Calculated properties

clean Cu(111) surface, reaction RuO4 → RuO3* + O*, slab cell with a surface area of 0.88 nm²
functional: rev-vdW-DF2//r²SCAN+rVV10
remark: r2SCAN+rVV10 missed its lab check on barriers; a higher saddle may lie on the way
surface reaction barrier starting from the adsorbed state: 0.79 eV
apparent barrier (transition state vs. separated reactants): -1.79 eV

the aqueous cleavage of the Si-C bond of SiF3-CH3 (a cluster model of a low-k organosilicate) by H3PO4, 3 further explicit waters, etchant at 1 mol/L, associative path
functional: ωB97M-V/SMD//B3LYP-D4
remark: this method missed its lab check
Gibbs energy of activation at 25 °C taken as the largest increase from the reactants or any preceding minimum: 161.1 kJ mol⁻¹
log10(k_Eyring/s⁻¹) per bond at 25 °C with 1 mol/L etchant: -15.4
dilute-limit log k at 25 °C (k = second-order Eyring rate constant per bond in M⁻¹ s⁻¹): -15.4

a free-standing (001) film of 6 cation layers cut from monoclinic (P21/c) ZrO2, with 1 HCl taken up on each face per 27 Å² cell
functional: HSE06 on r²SCAN+rVV10 geometries
remark: not checked against measurements; sensitive to the arrangement of H
absolute vacuum-level difference between the two surfaces: 0.04 eV
ionisation energy change ΔIE from the bare film (bulk band-edge reference, two-face average): 0.03 eV

Zr2Si (zirconium silicide) (space group I4/mcm, #140), interstitial Zr (Zr_i)
functional: PBEsol
remark: the same calculation in r2SCAN missed its lab check on diffusion in compounds
migration barrier along c: 0.54 eV
defect formation energy plus migration barrier along the c axis, stoichiometric crystal at 300 °C: 6.40 eV

SiH2Cl2 adsorbed on Si-terminated C54-TiSi2(111) precovered with 8.8 Si per nm², 1.36 nm² cell
functional: RPBE//rev-vdW-DF2
remark: the same calculation in rev-vdW-DF2 missed its lab check on clean surfaces; an adsorbed state may be short-lived; it binds differently on the clean surface
ΔΔE_ads vs. clean surface (positive = weaker binding): -0.14 eV

amorphous SiO2 with 4.1 OH per nm², Mo(C6H6)2 adsorbed, 1.45 nm² cell
functional: optB88-vdW//r²SCAN+rVV10
remark: not checked against measurements; a structure isn't fully relaxed; one patch of a glass that a learned potential made; the slab has a lower form
molecular adsorption energy (negative if bound): -1.21 eV

clean W(110) surface, reaction [S]* + HfCp(NMe2)3 → NMe2* + [S]Hf(C5H5)(NMe2)2* (HfCp(NMe2)3 = (cyclopentadienyl)tris(dimethylamido)hafnium) at a full inhibitor layer of benzenethiol (bound by PhSH → C6H5* + S* + ½ H2; 2.0 per nm²), slab cell with a surface area of 1.48 nm²
functional: r²SCAN+rVV10
remark: not checked against measurements; from a constrained structure, not a true saddle
apparent barrier (transition state vs. separated reactants): 1.03 eV
surface reaction barrier starting from the adsorbed state: 2.07 eV

clean (010) surface of β-Ga2O3, Cl atom (in ClMoO2; bonded to Mo, and to Ga of the surface) of the adsorbed product of the step MoO2Cl2 → MoO2Cl* + Cl*, at a coverage of 0.73/nm²
functional: HSE06 ΔSCF on r²SCAN+rVV10 geometries
remark: its lab check passed, but had no case like this; the surface is metastable, as it has a lower form; the product may have lower forms
chlorine 2p3/2 ionisation energy referred to the adsorbate-free surface's vacuum level after calibration against a single measured line: 205.18 eV

bare Ru(0001), bis(2,4-dimethylpentadienyl)ruthenium adsorbed, 1.01 nm² cell, gas at 10 Pa
functional: transition-state theory on rev-vdW-DF2//r²SCAN+rVV10
remark: this method missed its lab check on desorption; crowded by its periodic images; the adsorbed molecule has a nearly broken bond
log₁₀ of the equilibrium fractional surface coverage of the undissociated molecule at 250 °C, reactions excluded: 0.0

amorphous InGaO_x (In/Ga = 1/5), O atom (neighbours Ga at 1.90 Å (which has 5 O), Ga at 1.91 Å (4 O), Ga at 1.92 Å (3 O); 3.11 Å from the defect) at an O vacancy (charge +1; the missing O was bonded to 3 Ga; nearest metals Ga at 1.7 Å, Ga at 2.7 Å, Ga at 2.7 Å, Ga at 3.2 Å and Ga at 3.3 Å)
functional: r2SCAN
remark: not checked against measurements; a learned potential made the glass; this form is never the stable one in HSE06
oxygen-17 isotropic hyperfine coupling (HFC): -55.8 MHz
smallest-magnitude principal value of the ¹⁷O hyperfine tensor: -47.1 MHz
intermediate-magnitude principal value of the ¹⁷O hyperfine tensor: -47.3 MHz
¹⁷O HFC tensor principal value of greatest magnitude: -73.1 MHz

β-Si3N4 (space group P63/m, #176), Al–O complex (Al_Si–O_i), charge +1, spin 1, about C1 symmetry, nucleus: Al with 4 N at 1.79 to 1.95 Å and 1 O at 1.92 Å, part of the defect, 1.88 Å from the atom with the most spin
functional: r²SCAN on HSE06 geometries
²⁷Al quadrupolar coupling constant: 13.0 MHz
net unpaired spin inside the atomic Voronoi polyhedron: -0.007 electrons

Nb-Zn compound Nb6Zn7 (space group R-3m, #166), structure optimized with r2SCAN
functional: r²SCAN with spin–orbit coupling
average Fermi velocity: 3.40 ×10⁵ m/s